Computed values

We ran HSE06 hybrid DFT on near-interface oxygen vacancy in a-SiO2/a-InGaZnO4, structural model 2 (interface 2, depth 5.7 Å into a-SiO2, 2 silicon neighbors) (remark: one site in one model; this method missed its lab check) and found that its transition level above valence band of amorphous InGaZnO4 (+2/0) is 2.57 eV, its transition level below conduction band of amorphous InGaZnO4 (+2/0) is 0.05 eV, its transition level above valence band of amorphous SiO2 (+2/0) is 3.61 eV and its transition level below conduction band of amorphous SiO2 (+2/0) is 3.86 eV.
When oxygen vacancy near the a-HfO2/a-InGaZnO4 interface (2.4 angstroms inside the InGaZnO4 (amorphous) from interface 1) is calculated with TASK (remark: one site in one model; the glass itself may hold the carrier; includes a wider rearrangement of the stack; a lower structure may be missing; the same calculation in HSE06 missed its lab check), the transition level above valence band of amorphous InGaZnO4 (+2/0) is 2.11 eV.
When V_O with added N near the a-Al2O3/a-InGaZnO4 interface (0.7 angstroms inside the InGaZnO4 (amorphous) from interface 2) is calculated with r2SCAN meta-GGA (remark: one site in one model; a metastable level in HSE06; the glass itself may hold the carrier; includes a wider rearrangement of the stack; an unsure charge correction; the same calculation in HSE06 missed its lab check), the transition level above valence band of amorphous InGaZnO4 (+3/+2) is 0.83 eV.